Computed values

With r2SCAN, we obtain for the LiBeGaAs2(100) surface in P-4m2 a surface energy of 0.7 J/m².
With r2SCAN, we obtain for a (01-12)-oriented surface of gruzdevite (Cu6Hg3Sb4S12) (remark: may be polar) a surface energy of 0.4 J/m².
With PBEsol, we obtain for Ti4V20W11Ag5 in P4/mmm a bulk modulus of 188 GPa.
With HSE06, we obtain for alpha-MnS in Fm-3m a calculated band gap of 2.9 eV.
With HSE06, we obtain for β-NaFeO2-type cadmium germanium nitride a calculated band gap of 2.3 eV.
Calculations on LiMgVO4 in I-4 with r2SCAN+U yield a shear modulus of 28 GPa and a Young's modulus of 71 GPa.
With r2SCAN+rVV10, we obtain for PbBi2S4 in R-3m a bulk modulus of 39 GPa. When PbBi2S4 (galenobismutite, Pnma) is measured, the bulk modulus is 43.9 GPa (single crystal, single-crystal X-ray diffraction).
With r2SCANh, we obtain for Ca16La7ZnSb8O48 in P1 a calculated band gap of 1.2 eV.
With r2SCAN, we obtain for Ir2BeSi in Fm-3m a density of 14.80 g/cm³, an energy above competing phases of 63 meV/atom, a cohesive energy of 6.36 eV/atom and a states at Fermi level of 0.27 per eV per atom.
With r2SCAN+rVV10, we obtain for 1T-TiSeS in P3m1 a volume of 21 Å³ per atom.
With PBEsol, we obtain for LaC6 in P6_3/mmc a magnetic moment of 0.0 μB per atom.
Calculations on Li3Ca9Nd3Mg34Zn9 in R3m with r2SCAN yield a formation energy of -0.1 eV per atom.
Calculations on LaTa5O14 in Pmma with HSE06 yield a calculated band gap of 4.3 eV.
With HSE06, we obtain for SrSO4 (strontium sulfate) in P2_1/c a calculated least direct gap of 8.09 eV, a density of 3.87 g/cm³ and an energy above competing phases of 13 meV/atom. When SrSO4 (α, rhombic, Pnma) is measured, the density is 3.96 g/cm³ (293 K).
Calculations on NaSrBiO3 in P2_1/c with r2SCAN+rVV10 yield a volume of 16 Å³ per atom.
Calculations on K2Na2TlHg2VSe6S2 in P2 with r2SCAN+rVV10 yield a formation energy of -0.8 eV per atom.
Calculations on Sr2ScAlO5 in Ima2 with r2SCAN yield a volume of 14 Å³ per atom.
With r2SCAN, we obtain for Co2NiPt3 in P-3m1 a shear modulus of 93 GPa and a Young's modulus of 245 GPa.
With HSE06, we obtain for Mg4Be6O(PO4)6 in P23 a calculated band gap of 6.4 eV.
Calculations on the LaMg2Ni9(01-15) surface in R-3m with r2SCAN yield a work function of 3.7 eV.
Calculations on the CuP15(011) surface in P2_1/c with r2SCAN yield an ionization energy of 5.5 eV.
With r2SCANh, we obtain for ScNiAs in F-43m a volume of 16 Å³ per atom.
Calculations on alpha-bismuth telluride with r2SCAN yield a magnetic moment of 0.0 μB per atom.
Calculations on TiTaCN in P6_3mc with r2SCAN yield a formation energy of -1.3 eV per atom.
Calculations on the (101) surface of BaAg2TiS4 in I222 with r2SCAN+rVV10 yield a surface energy of 0.6 J/m².
Calculations on Cs2GeSe3 in C2/m with r2SCAN yield a formation energy of -1.1 eV per atom.
With HSE06+D3, we obtain for BaGeN2 in I-42d a calculated least direct gap of 4.00 eV, a calculated band gap with spin-orbit coupling of 3.71 eV, a density of 6.53 g/cm³ and an energy above competing phases of 42 meV/atom.
With r2SCAN, we obtain for the K2Sb4O11(10-11) surface in R-3c an adsorption energy of H on an anion of -2.30 eV.
With r2SCAN, we obtain for the KAlAs4(103) surface in Pnma a surface energy of 0.6 J/m².
With r2SCAN, we obtain for RuTaO4 in I4_1md a density of 8.53 g/cm³, an energy above competing phases of 31 meV/atom, a cohesive energy of 6.46 eV/atom and a states at Fermi level of 0.08 per eV per atom.
With r2SCAN, we obtain for Ni15OsIr2Zn2 in R-3m a density of 11.59 g/cm³, an energy above competing phases of 37 meV/atom, a cohesive energy of 4.77 eV/atom and a states at Fermi level of 1.01 per eV per atom.
Calculations on the LiMnS2(100) surface in C2/m with r2SCAN yield a surface energy of 0.5 J/m².